Simulation summary

CoNb₂, (101) slab, roughly 10 Å in thickness, outermost Co sites occupied by Fe by DFT-HSE06 → calculated bandgap 0.00 eV
AlCoLa(100) surface (P2₁/c, no. 14), slab thickness = 9.4 Å by DFT-HSE06 → electron work function 2.60 eV
CoNi5Si6 (Pmm2), neutral Si vacancy (site 4 of 6), 48-atom cell, from the pure elements by SevenNet-0 (machine-learned potential) → ΔE_f 1.29 eV
Cu₅Mg (P6/mmm, no. 191), neutral missing Cu atom (12-fold site), Cu-rich case, periodic cell with 36 atoms by DFT-HSE06 (remark: doubtful: it includes the strain energy of another functional's geometry) → ΔE_f 0.82 eV
KRh2P2 (I4/mmm), (101) surface, 11.1 Å film by vdW-DF3-opt1 → density of states within about 0.2 eV of the Fermi energy 0.484 states/eV per atom
TlF3 (Pnma) by DFT-HSE06 → calculated bandgap 3.37 eV
BaSb₂SnZn (Cc, no. 9), substitutional Se impurity at the Sb site (8-fold site), 1 out of 12 by DFT-r2SCAN → substitution energy -0.58 eV
BiCu₆SbSe₈ (Amm2, no. 38) by DFT-HSE06 (remark: doubtful: it includes the strain energy of another functional's geometry) → ΔE_mix vs. Pmm2 Cu₃SbSe₄ and Pmm2 Cu₃BiSe₄ -4.010 meV/atom
IrLaSn₃, (100) slab, thickness t ≈ 10 Å (ordered-cell indices), Cd substitution at the outermost Sn sites by DFT-PBEsol → density of states within about 0.2 eV of the Fermi energy 0.488 states/eV per atom
AuCuIn₂Sn₄ (P3m1, no. 156), neutral missing Sn atom (next to 3 Au and 3 Cu), 32-site supercell by HSEsol → density of states within about 0.4 eV of the Fermi energy 0.425 states/eV per atom
ordered PbS₀.₈Se₀.₂(001) surface (I4/m, no. 87), slab thickness = 11.9 Å by DFT-r2SCAN → calculated bandgap 1.71 eV
Sn2BiSbTe5 (Cm), (010) surface, 12.4 Å film by DFT-HSE06 → calculated min. direct gap 1.039 eV
CrPd₆V (P4/mmm, no. 123), substitutional Cd impurity at the Pd site (next to 4 Cr and 8 Pd), 1 out of 24 by DFT-HSE06 → density of states within about 0.4 eV of the Fermi energy 0.456 states/eV per atom, near-E_F spin polarization 35.10 %, total magnetization of the cell 20.04 μB, largest on-site spin moment 3.608 μB
Ti3Cu4Al (Pmm2) by DFT-r2SCAN → density of states within about 0.4 eV of the Fermi energy 0.626 states/eV per atom
CaSbSr(100) surface (I4/mmm, no. 139), slab thickness = 7.2 Å by DFT-r2SCAN (remark: doubtful: a missing or small moment may come from starting with too little spin, or none) → calculated bandgap 0.00 eV
Mo₂TaW₅ (I4/mmm, no. 139), neutral Mo-on-W antisite (next to 8 W), 32-site supercell by DFT-r2SCAN → density of states within about 0.4 eV of the Fermi energy 0.413 states/eV per atom